Computed values

elementary step Mo(cyclo[CCHCHCHCH])(ads) → Mo(ads) + cyclo[CCHCHCHCH](ads) on the Mo(321) surface; harmonic transition-state theory on rev-vdW-DF2 (remark: this method missed its lab check on barriers); lg(k_fwd/s⁻¹) at 200 °C: 6.5; lg(k_fwd/s⁻¹) at 300 °C: 7.6; lg(k_fwd/s⁻¹) at 400 °C: 8.4; log10 of the reverse rate constant in s⁻¹ at 300 °C, per site at unit coverages: 9.0